Computed values

crystal & symmetry & functional & remark & result \\
\hline
Ca1 Mg2 Pt2 & I4/mmm & rMS-RPBEl & - & volume 21.1 Å³ per atom \\
Rh1 Ru2 & P$\bar{6}$m2 & HSEsol & - & near-Fermi-level density of states (DOS, window half-width ≈ 0.2 eV) 0.673 states/eV per atom \\
La1 O8 V2 Y1 & I$\bar{4}$ & GGA-PBEsol & - & hole effective mass m$_h$* harmonically averaged over directions 2.161 m0; modulus of rigidity (Hill average) 53.62 GPa; Hill-averaged Young's modulus 143.1 GPa; maximum phonon frequency at Γ (simulation cell) 833.0 1/cm; energy relative to the composition-weighted average of YVO$_4$ and LaVO$_4$ in their I41/a forms 11.20 meV/atom; ν (Hill average) 0.334 \\
Cu1 Ti3 & I4/mmm & EAM (force field) & doubtful: it relaxed to a cell whose proportions differ from the given one's by over 8% & lowest zone-center optical phonon frequency (negative if imaginary) 156.8 1/cm \\